{"compound": "tetragonal Al4CoFe2", "space_group": "I4/mmm", "system": "Ni substitutional on Al, site fraction 1/16", "method": "optPBE-vdW", "remark": "doubtful: the average over energy may be far from the value at the Fermi level itself, and can even change the other way", "density of states within about 0.4 eV of the Fermi level [states/eV per atom]": 0.910}
{"compound": "TaNbVC2", "space_group": "R3m", "method": "PBEsol", "density of states within about 0.4 eV of the Fermi level [states/eV per atom]": 0.476}
{"compound": "rhombohedral HfN5NbZr3", "space_group": "R3m", "system": "neutral B interstitial, 30-site supercell", "method": "r²SCAN+D3(BJ)-ATM", "density of states within about 0.4 eV of the Fermi level [states/eV per atom]": 0.293}
{"compound": "cubic AlCr3", "space_group": "Pm-3n", "system": "Sn substitutional on Al, site fraction 1/8", "method": "HSE06", "density of states within about 0.4 eV of the Fermi level [states/eV per atom]": 0.539}
{"compound": "orthorhombic Al4CuIrNi2", "space_group": "Pmm2", "method": "MN12-L", "density of states within about 0.4 eV of the Fermi level [states/eV per atom]": 0.306}
{"compound": "cubic Co2FeSi", "space_group": "Fm-3m", "system": "Zr substitutional on Co, site fraction 1/16", "method": "PBEsol", "density of states within about 0.4 eV of the Fermi level [states/eV per atom]": 1.025, "spin polarisation near the Fermi level [%]": -61.09, "net spin moment of the cell [μB]": 38.53, "largest spin moment on one atom [μB]": 2.747}
{"compound": "CsNiAs", "space_group": "P-1", "method": "r²SCAN+rVV10", "density of states within about 0.4 eV of the Fermi level [states/eV per atom]": 0.577}
{"compound": "Au6In", "space_group": "P4/mmm", "method": "vdW-DF3-opt2", "density of states within about 0.4 eV of the Fermi level [states/eV per atom]": 0.333}
{"compound": "B2 RuTi", "method": "OFR2", "density of states within about 0.4 eV of the Fermi level [states/eV per atom]": 0.270}
{"compound": "monoclinic Al4NiSi2Y2", "space_group": "C2/m", "system": "Co substitutional on Ni, site fraction 1/4", "method": "r²SCAN", "density of states within about 0.4 eV of the Fermi level [states/eV per atom]": 0.298}
{"compound": "Sr2Au4AgGa3", "space_group": "C222", "method": "PBEsol", "density of states within about 0.4 eV of the Fermi level [states/eV per atom]": 0.424}
{"compound": "MnFe5PtPd", "space_group": "Amm2", "system": "Au substituting for Pd, 1 in 4", "method": "OFR2", "density of states within about 0.4 eV of the Fermi level [states/eV per atom]": 0.754, "spin polarisation near the Fermi level [%]": -52.17, "net spin moment of the cell [μB]": 73.42, "largest spin moment on one atom [μB]": 3.638}
{"compound": "Ti7FeIn4N4", "space_group": "C2/m", "system": "close pair", "method": "rMS-RPBEl", "density of states within about 0.4 eV of the Fermi level [states/eV per atom]": 0.520, "spin polarisation near the Fermi level [%]": -0.23, "net spin moment of the cell [μB]": 6.478, "largest spin moment on one atom [μB]": 2.789}
{"compound": "monoclinic Se4TiZr", "space_group": "P2/m", "system": "Sb substitutional on Se (next to 2 Ti and 1 Zr), site fraction 1/16", "method": "HSE06+D3(BJ)", "density of states within about 0.4 eV of the Fermi level [states/eV per atom]": 0.176}
{"compound": "NbWSi2C4", "space_group": "P3m1", "method": "HSE06", "density of states within about 0.4 eV of the Fermi level [states/eV per atom]": 0.254}
{"compound": "hexagonal AsLuPt", "space_group": "P6_3/mmc", "system": "Au substitutional on Pt, site fraction 1/12", "method": "MS1", "density of states within about 0.4 eV of the Fermi level [states/eV per atom]": 0.254}
{"compound": "Fr2ZnF5", "space_group": "P4/mmm", "system": "neutral F vacancy (6-fold site), 32-atom cell", "method": "PBEsol", "density of states within about 0.4 eV of the Fermi level [states/eV per atom]": 0.601}
{"compound": "Ti3Pd4Al", "space_group": "Pmma", "method": "HSE03", "density of states within about 0.4 eV of the Fermi level [states/eV per atom]": 0.562, "spin polarisation near the Fermi level [%]": 27.80, "largest spin moment on one atom [μB]": 1.002}
{"compound": "tetragonal Ir2PdZr", "space_group": "P4/mmm", "method": "TM", "density of states within about 0.4 eV of the Fermi level [states/eV per atom]": 0.686}
{"compound": "tetragonal Ge2W", "space_group": "I4/mmm", "method": "HISS", "density of states within about 0.4 eV of the Fermi level [states/eV per atom]": 0.123}
{"compound": "rhombohedral Pd4W", "space_group": "R-3m", "method": "N12", "density of states within about 0.4 eV of the Fermi level [states/eV per atom]": 1.152}
{"compound": "tetragonal Al11Cu5", "space_group": "P4mm", "system": "Cd substitutional on Al (site 7 of 7), 9.09% Cd doping", "method": "r²SCAN+rVV10", "density of states within about 0.4 eV of the Fermi level [states/eV per atom]": 0.330}
{"compound": "hexagonal AsSc2Te", "space_group": "P6_3/mmc", "system": "neutral missing Sc atom, 32-site supercell", "method": "LDA", "remark": "doubtful: the average over energy may be far from the value at the Fermi level itself, and can even change the other way", "density of states within about 0.4 eV of the Fermi level [states/eV per atom]": 0.418}
{"compound": "cubic Mn4VZr", "space_group": "F-43m", "method": "LDA", "density of states within about 0.4 eV of the Fermi level [states/eV per atom]": 1.632, "spin polarisation near the Fermi level [%]": 11.34, "largest spin moment on one atom [μB]": 0.705}
{"compound": "monoclinic Ge3Si3Ta2W", "space_group": "C2", "system": "neutral antisite Si on the Ge sublattice (14-fold site), 27-site supercell", "method": "r²SCAN+rVV10", "density of states within about 0.4 eV of the Fermi level [states/eV per atom]": 0.272}
{"compound": "L12 AlNi3", "system": "Pb substitutional on Ni, 4.17% Pb doping", "method": "HSEsol", "remark": "doubtful: the cell isn't fully relaxed", "density of states within about 0.4 eV of the Fermi level [states/eV per atom]": 0.294, "spin polarisation near the Fermi level [%]": -19.35, "net spin moment of the cell [μB]": 6.085, "largest spin moment on one atom [μB]": 0.622}
{"compound": "2H-NbS2", "space_group": "P63/mmc", "system": "Zn substituting for Nb, 1 in 8", "method": "optB86b-vdW", "remark": "doubtful: the cells may differ in a second way, such as a distortion that only some of them made, so their differences needn't come from the stated change", "density of states within about 0.4 eV of the Fermi level [states/eV per atom]": 0.619}
{"compound": "orthorhombic Ga4IrLa2Rh3", "space_group": "C222", "method": "rMS-RPBEl", "density of states within about 0.4 eV of the Fermi level [states/eV per atom]": 0.486}
{"compound": "trigonal CoZnZr", "space_group": "P31m", "system": "Au substitutional on Co (9-fold site), site fraction 1/9", "method": "BEEF-vdW", "density of states within about 0.4 eV of the Fermi level [states/eV per atom]": 0.835, "spin polarisation near the Fermi level [%]": -2.59, "largest spin moment on one atom [μB]": 0.491}
{"compound": "cubic CuGaIrPd", "space_group": "F-43m", "system": "neutral missing Pd atom, 32-site supercell", "method": "HSE06", "density of states within about 0.4 eV of the Fermi level [states/eV per atom]": 0.261}
{"compound": "triclinic BiSc7Se2Te2", "space_group": "P1", "system": "two solute atoms far from each other", "method": "PBEsol", "density of states within about 0.4 eV of the Fermi level [states/eV per atom]": 0.902}
{"compound": "orthorhombic La4Mg3", "space_group": "Cmmm", "system": "Al substitutional on Mg, site fraction 1/12", "method": "r²SCAN", "density of states within about 0.4 eV of the Fermi level [states/eV per atom]": 1.267}